[r2SCAN+rVV10] Si(100)-(2×1), with one H on each dimer atom, band of the bend of SiH bonded to three Si (4 modes per cell) at the reacting site before the step Si-H* + MoO2Cl2 → Si-MoO2Cl* + HCl, 1.2 nm² cell: ω_harm (intensity-weighted mean) = 619 cm^-1, harmonic frequency of the deuterated isotopologue (D replacing H) = 458 cm^-1
[r2SCAN+rVV10] low-cristobalite SiO2(101) (single-silanol coverage: 4.9 nm⁻²), band of the torsion of OH bonded to Si (one mode per cell) at the reacting site after the step Hf-O-H* + ZrCl4 → Hf-O-ZrCl3* + HCl (earlier: HfCl4 binds at O-H and loses Cl as HCl, then H2O replaces the grafted group's Cl with OH, releasing HCl (three times)), cell covering 1.6 square nanometres (remark: such values missed their lab check in r2SCAN+rVV10; the product may have lower forms; less sure, as it couples to atoms that were held): ω_harm = 511 cm^-1